trigonal magnesium fluorosulfate (space group P-3, no. 147), T = 300 K
functional: r2SCAN+rVV10
median group velocity of heat-carrying phonons along the direction of lowest thermal conductivity: 1.6 km s⁻¹
median relaxation time of heat-carrying phonons along the lowest-κ direction: 8.1 ps

monoclinic strontium hypophosphite (space group C2/c, no. 15), T = 300 K
functional: r2SCAN+rVV10
median group velocity of heat-carrying phonons along the direction of lowest thermal conductivity: 1.1 km s⁻¹
median relaxation time of heat-carrying phonons along the lowest-κ direction: 13 ps

monoclinic platinum(II) nitrate (space group P2₁/c, no. 14), T = 300 K
functional: r2SCAN+rVV10
median group velocity of heat-carrying phonons along the direction of lowest thermal conductivity: 1.0 km s⁻¹
median relaxation time of heat-carrying phonons along the lowest-κ direction: 13 ps

monoclinic Ni₂O₅S (space group C2/m, no. 12), T = 300 K
functional: r2SCAN+U
median group velocity of heat-carrying phonons along the direction of lowest thermal conductivity: 2.0 km s⁻¹
median relaxation time of heat-carrying phonons along the lowest-κ direction: 4.9 ps

trigonal strontium dodecahydro-closo-dodecaborate (space group P31c, no. 159), T = 300 K
functional: r2SCAN
median velocity of the phonons responsible for heat conduction: 2.5 km s⁻¹

monoclinic CrCsP₂S₇ (space group C2, no. 5), T = 600 K
functional: r2SCAN
median group velocity of heat-carrying phonons along the direction of lowest thermal conductivity: 0.90 km s⁻¹

orthorhombic PbCsPO₄ (space group Pnma, no. 62), T = 300 K
functional: r2SCAN
median group velocity of heat-carrying phonons along the direction of lowest thermal conductivity: 1.1 km s⁻¹
median relaxation time of heat-carrying phonons along the lowest-κ direction: 5.8 ps

monoclinic Ga₂BaSiO₆ (space group C2/c, no. 15), T = 300 K
functional: r2SCAN
median group velocity of heat-carrying phonons along the direction of lowest thermal conductivity: 1.2 km s⁻¹
median relaxation time of heat-carrying phonons along the lowest-κ direction: 2.3 ps

monoclinic NbP₄O₁₂ (space group C2/c, no. 15), T = 300 K
functional: r2SCAN
median group speed of heat-carrying modes in the direction of best heat conduction: 3.6 km s⁻¹
median phonon lifetime (heat-carrying modes, κ_max direction): 6.3 ps

botallackite (copper oxychloride), T = 300 K
functional: r2SCAN+rVV10
median group speed of heat-carrying modes in the direction of best heat conduction: 2.4 km s⁻¹
median phonon lifetime (heat-carrying modes, κ_max direction): 5.1 ps

trigonal Pb₂BO₃Br (space group P321, no. 150), T = 300 K
functional: r2SCAN
median group speed of heat-carrying modes in the direction of best heat conduction: 1.1 km s⁻¹

trigonal palladium(II) fluorosulfate (space group P-3, no. 147), T = 300 K
functional: r2SCAN+rVV10
median group speed of heat-carrying modes in the direction of best heat conduction: 1.7 km s⁻¹
median phonon lifetime (heat-carrying modes, κ_max direction): 6.0 ps